Crystal & Space group & Case & Functional & Remark & Result \\
\hline
amorphous oxide with a metal composition of In:Ga:Zn = 4:2:3 & - & H atom (neighbours Ga at 1.56 Å (which has 3 O), Ga at 1.91 Å (3 O); nearest O at 2.48 and 2.50 Å; H at 2.08 Å) at an O vacancy holding two H (charge 0; as two H on metals; the missing O was bonded to 2 In and 2 Ga; nearest metals Ga at 1.7 Å, Ga at 2.2 Å, In at 2.4 Å, In at 2.4 Å and Zn at 3.6 Å) & HSE06 on r2SCAN geometries & such values missed their lab check, which had only other elements; a learned potential made the glass & C_Q(²H) 0.086 MHz; quadrupole asymmetry parameter η 0.20 \\
VSi2 & P6222 & randomly placed Si vacancies, 5.8 per 100 lattice sites, or 9% of the Si sites & DFT (PBEsol) & - & typical d$_{NN}$(V–V) 3.03 Å; typical nearest-neighbor distance from V to Si 2.45 Å; typical d$_{NN}$(Si–Si) 2.45 Å \\
amorphous Al2SiO5 & - & reaction Si-O + HF → Si-F + H-O of one molecule with one Si-O bond, at one 1.63 Å bond picked as typical, with the attacked Si bonded to 4 O, and the leaving O to 2 Si at an angle of 170° to the bond & transition-state theory on r2SCAN+rVV10 & not checked against measurements; a learned potential made the glass; other bonds change too; may be several orders of magnitude too high; the search is unsure in glasses with a metal; the highest of 2 saddles; rough, as the saddle's unstable mode wasn't resolved; no tunnelling or back reaction & log10 of the number of reactions per bond per second at 25 °C when equilibrated with the gas at 1 bar -10.6 \\
W on Ti's site in amorphous TiSi & - & mean over sites & PBEsol on r2SCAN geometries & not checked against measurements; a learned potential made the glass & substitution energy relative to bulk W and bulk Ti 1.20 eV \\
amorphous InGaZnO$_4$ generated with a cooling rate of 270 K/ps & - & O atom (of a hydroxyl; neighbours Zn at 1.98 Å (which has 4 O), Zn at 1.99 Å (5 O), In at 2.13 Å (5 O); H at 1.030 Å; 1.03 Å from the defect) at interstitial H (charge +1; as a hydroxyl; nearest metals Zn at 2.4 Å, Zn at 2.5 Å, Zn at 2.6 Å, Ga at 2.6 Å and In at 2.6 Å) & HSE06 on r2SCAN geometries & such values missed their lab check; a learned potential made the glass & C_Q (e²qQ/h) of ¹⁷O -2.80 MHz; quadrupole asymmetry parameter η 0.12 \\
the gas-phase protolysis GaF3 + HCl → GaClF2 + HF & - & - & ωB97M-V//ωB97X-D3(BJ) & - & Eckart tunneling correction factor for the highest transition state at 100 °C 1; Eckart tunneling correction factor for the highest transition state at 200 °C 1; Eckart tunneling correction factor for the highest transition state at 300 °C 1; Eckart tunneling correction factor for the highest transition state at 400 °C 1 \\
polar orthorhombic (Pca21) Hf0.5Zr0.5O2 with Y on 12.5% of the cation sites and compensating vacancies on 3.12% of the O sites & - & (111) film at +2% biaxial strain, one quasi-random Hf14Zr14Y4O62 cell & r2SCAN+rVV10 & the polar phase is strongly distorted & unit-cell volume per cation site 34.79 Å^3; ⟨δ$_{polar}$⟩ of the anions from fluorite sites 0.209 Å; average in-plane stress (positive = tensile, negative = compressive) 5.3 GPa \\
gas-phase reaction MgCl(OSiMe3) → MgCl + OSiMe3 & - & - & r2SCAN-D4//PBE0-D3(BJ) & not checked against measurements & BDE_298 451.7 kJ mol⁻¹ \\
Ru (0001), bare & - & reaction TiCl4 → TiCl3* + Cl* at a full inhibitor layer of aniline (bound by aniline → C6H6N* + ½ H2; 1.9 per nm²), less one molecule per cell,, in-plane cell area 1.57 nm² & r2SCAN+rVV10 & not checked against measurements; other bonds change too & reaction energy with the products still adsorbed, referenced to the separated reactants -3.65 eV \\
bare (111)-oriented gold surface & - & ordered monolayer of the thiol C8H18S (R-SH → RS* + ½ H2, R = octyl) & BEEF-vdW on rev-vdW-DF2 geometries & this kind of calculation missed its lab check; without the metal adatoms that real thiolates bind; without the herringbone reconstruction & most favourable monolayer density in terms of energy per molecule (of 3.92, 4.58 and 5.49) 4.58 molecules/nm² \\
theta-Al$_2$O$_3$ & - & oxygen-site nitrogen (N$_{\mathrm{O}}$), charge 0, spin 1/2, on the O site with 3 Al at a mean 1.79 Å, about Cs symmetry, nucleus: O with 3 Al at 1.76 to 1.88 Å, 2.9 Å from the atom with the most spin & r2SCAN on HSE06 geometries & in a test radical the isotropic part was over 25% off the all-electron value & ¹⁷O hyperfine coupling (A$_{xx}$ + A$_{yy}$ + A$_{zz}$)/3 -4.58 MHz; ¹⁷O axial hyperfine parameter b with A∥ = a + 2b -4.25 MHz \\
Mo(NH$_3$)Cl* decomposition to Mo(NH$_3$)* + Cl* over Mo/N-terminated β-Mo$_2$N(001) & - & - & optB88-vdW//rev-vdW-DF2 & this method puts whole depositions too far uphill & ΔE of reaction with adsorbates at infinite separation 0.21 eV \\
Ti at the Σ13 (510)[001] STGB in fcc Cu & - & one impurity atom per 0.98 nm² & DFT (PBEsol) & the same calculation in r2SCAN missed its lab check & lowest segregation energy, referenced to a substitutional site in bulk Cu (negative values favour segregation) -0.82 eV \\
amorphous oxide with a metal composition of In:Ga:Zn = 2:3:1 & - & O atom (neighbours Ga at 1.82 Å (which has 3 O), Ga at 2.10 Å (5 O), In at 2.30 Å (5 O), In at 2.35 Å (6 O); 3.01 Å from the defect) at an O vacancy (charge +1; the missing O was bonded to 1 In and 2 Ga; nearest metals Ga at 1.8 Å, In at 2.1 Å, Ga at 2.6 Å, Ga at 3.4 Å and Ga at 3.7 Å) & LAK on r2SCAN geometries & a learned potential made the glass; this form is never the stable one in HSE06 & s-orbital spin population in the atom's PAW sphere 0.005 electrons; p spin population ρ$_p$ inside the atom's PAW sphere 0.055 electrons \\
gas-phase reaction Si(CH3)3(N(C(CH3)(NCH(CH3)2))(CH(CH3)2)) → CH3CH(CH3)NC(CH3)NC(CH3)CH3 + SiH(CH3)3 & - & - & r2SCAN+rVV10//PBE0-D3(BJ) & the same calculation in ωB97M-V missed its lab check on main-group barriers & one-step enthalpy of activation, 298 K 209.4 kJ mol⁻¹ \\
zinc-blende Ge$_{0.5}$Si$_{0.5}$ & #216 & germanium-site oxygen (O$_{\mathrm{Ge}}$) & HSE06 hybrid DFT & a less sure level & acceptor ionization energy (0/1−) 0.57 eV; (0/1−) thermodynamic transition level below the conduction band edge 0.52 eV \\
dissociative electron attachment to gas-phase RhO(OH)$_2$ producing RhO(OH)⁻ and OH & - & - & CCSD(T)//ωB97X-D3(BJ) & not checked against measurements; some of this molecule's thresholds have a large triples correction & minimum energy thermochemically required for the reaction at 0 K 0.88 eV \\
V_O in amorphous In-Ga-Zn-O (In:Ga:Zn = 1:2:1 at. ratio) & - & S7 (171-atom structural model) & HSE06 + transition-state theory with r2SCAN prefactors & a learned potential made the glass; not checked against measurements & Arrhenius activation energy of the defect diffusivity (q = +2, 100–400 °C) 1.78 eV; log10 of the diffusion pre-exponential factor D$_0$ in cm²/s, charge state +2, 100 to 400 °C -1.8 \\
formation of cyclo[C(CH)CCHCHCH]* and H* from cyclo[C(CH$_2$)CCHCHCH]* on the Al$_3$Sc(111) facet with Al/Sc termination & - & - & harmonic transition-state theory on r2SCAN+rVV10//rev-vdW-DF2 & the same calculation in rev-vdW-DF2 missed its lab check on barriers & log10 of the forward rate constant in s⁻¹ at 200 °C 3.1; log10 of the forward rate constant in s⁻¹ at 300 °C 4.9; log10 of the forward rate constant in s⁻¹ at 400 °C 6.2; log10 of the reverse rate coefficient in s⁻¹ per surface site at 300 °C, for unit coverages of the reacting species 3.5 \\
defect complex of an oxygen vacancy and an added hydrogen atom near the a-HfO$_2$/a-In$_2$O$_3$ heterointerface & - & depth in a-HfO$_2$ = 2.0 Å, relative to interface 1 & HSE06 hybrid DFT & one site in one model; a lower structure may be missing; the passivant doesn't stay bonded at the defect; binding against interstitial H probably comes from the glass's unlike sites, not an attraction; not checked against measurements & hydrogen binding energy with respect to interstitial H 5.4 Å into amorphous HfO$_2$ (positive = bound), Fermi level in the middle of the amorphous In$_2$O$_3$ band gap 0.70 eV \\
amorphous In-Zn-O with In:Zn = 1:1 & - & O atom (bonded to 3 In and 1 Zn; 3.34 Å from the defect) at an O vacancy holding one H (charge +1; as H on metal; the missing O was bonded to 1 In and 3 Zn; nearest metals Zn at 1.7 Å, In at 2.2 Å, Zn at 2.4 Å, Zn at 2.5 Å and In at 3.3 Å) & LAK on r2SCAN geometries & such values missed their lab check; a learned potential made the glass & C_Q (e²qQ/h) of ¹⁷O -2.54 MHz \\
a-HfO$_2$ between two TaN(001) contacts (4.8 extra O/nm²) & - & O atom (bonded to 1 Ta at 1.97 Å and 2 Hf at 2.02 to 2.32 Å; 2.1 Å into the amorphous HfO2 from the electrode's outer plane) in a stack & r2SCAN meta-GGA & one small model of the interface; the stack has a lower, rebuilt form & ground-state Bader charge of O -1.27 e; electron gain on the core-hole atom in bands within about 1 eV of the Fermi level 0.00 \\
hexagonal La$_2$O$_3$ & - & diffusion of lanthanum-site iron via lanthanum vacancies, path: the lowest for long-range travel within one plane, charge -3 & r2SCAN meta-GGA & a rival form or path lies close; the supercell may bias an open shell's anisotropy; not checked against measurements & strain derivative of the migration barrier for biaxial strain in the (001) plane (tensile positive) 51 meV/%; minimum strain derivative of the migration barrier over orientations, uniaxial stress along [100] (tensile strain positive) -14 meV/%; max. dE_m/dε over orientations (uniaxial stress ∥ [100], tensile ε > 0) 28 meV/% \\
amorphous SiBCN with 8% H (modelled as Si28B24N54C8H10) & - & reaction B-C + H2O → B-OH + H-C of one molecule with one B-C bond, at one 1.61 Å bond picked as typical, with the attacked B bonded to 2 N and 1 C, and the leaving C to 1 B and 3 Si at angles of 102°, 110° and 132° to the bond & r2SCAN+rVV10 & barely checked against measurements; the glass is a bond-switching model; other bonds change too; this glass's gap and easiest reactions may be those of defects; probably about 0.2 eV too low, to judge by coupled cluster on molecules; a higher saddle may lie on the way & energy of the transition state with respect to the separated reactants (free molecule and glass) 0.87 eV; activation barrier ΔE‡ referenced to the molecule's most stable precursor state at the bond 1.56 eV \\
polar orthorhombic (Pca21) HfO2 with Sr on 6.25% of the cation sites and compensating vacancies on 3.12% of the O sites & - & stress-free, one quasi-random Hf30Sr2O62 cell & r2SCAN meta-GGA & not checked against measurements & a lattice parameter 5.274 Å; lattice parameter b 5.036 Å; lattice constant c 5.110 Å \\
HCN_ads → CH_ads + N_ads on aluminum-terminated Al$_3$Ta(110) & - & - & harmonic transition-state theory on RPBE//rev-vdW-DF2 & - & log10 of the forward rate constant in s⁻¹ at 200 °C 6.7; log10 of the forward rate constant in s⁻¹ at 300 °C 7.8; log10 of the forward rate constant in s⁻¹ at 400 °C 8.7; log10 of the reverse rate coefficient in s⁻¹ per surface site at 300 °C, for unit coverages of the reacting species 4.2; log10 of the fraction of gas-phase collisions with the surface that lead to reaction at 300 °C -4.5 \\
glassy In$_2$O$_3$ & - & O atom (bonded to 4 In at 2.08 to 2.41 Å), pristine, quenched model 1 & HSE06 on r2SCAN geometries & such values missed their lab check; a learned potential made the glass & C_Q (e²qQ/h) of ¹⁷O 1.80 MHz \\
unsupported (111) nanosheet comprising 2 cationic layers of orthorhombic Pca21-HfO$_2$ & - & polar axis ∥ c, adsorbate-free & r2SCAN+rVV10 & not checked against measurements & ⟨M–O⟩ bond length of 2-coordinated O at the positive polar (P⁺) termination 2.01 Å; average Bader charge on O atoms bonded to 2 cations at the positively polarized surface -1.28 e; ⟨M–O⟩ bond length of 3-coordinated O at the positive polar (P⁺) termination 2.15 Å; average Bader charge on O atoms bonded to 3 cations at the positively polarized surface -1.33 e; ⟨M–O⟩ bond length of 4-coordinated O at the positive polar (P⁺) termination 2.18 Å; average Bader charge on O atoms bonded to 4 cations at the positively polarized surface -1.34 e \\
a shorted capacitor of tetragonal (P4mm) PbTiO3 (001) between SrO-ended SrRuO3(001) electrodes & - & 17 cation planes thick, ending in TiO2, cubic perovskite SrRuO3 strained to fit the film, abrupt single-domain model, with Al in place of all the outermost cations at its top interface, polarized toward the top interface, reached by spontaneous reversal from the opposite polarity & r2SCAN+rVV10 & the same calculation in HSE06 missed its lab check; sensitive to spin; carriers spilled into the film in r2SCAN+rVV10, so barriers and fields reflect a pinned band edge, not the interface & Φ$_n$ (P pointing away from the interface) 2.06 eV; electron injection barrier at the electrode to which the polarization points 1.12 eV; Φ$_p$ (P pointing away from the interface) -0.06 eV; E$_F$ − E$_V$ at the interface that the polarisation points towards 0.89 eV \\
H$_2$O$_2$ on α-cristobalite SiO$_2$(101) with 4.9 Si-CH$_3$/nm² & - & not dissociated, surface concentration 0.61E14 cm-2 & r2SCAN+rVV10 & - & net Bader charge of the adsorbate -0.03 e; vacuum level shift upon adsorption 0.38 eV \\
Ru(CH3CH(CH2)CH3)Cl3 adsorbed on Al-terminated RuAl(100) & - & - & RPBE//rev-vdW-DF2 & the same calculation in rev-vdW-DF2 missed its lab check & formation energy relative to Ru(s), CH$_4$(g), HCl(g) and H$_2$(g) 0.36 eV \\
loss of one H atom from adsorbed AlHF to the W(110) surface, leaving AlF* and H* & - & - & optB88-vdW//rev-vdW-DF2 & this method puts whole depositions too far uphill & ΔE of reaction with adsorbates at infinite separation -0.13 eV \\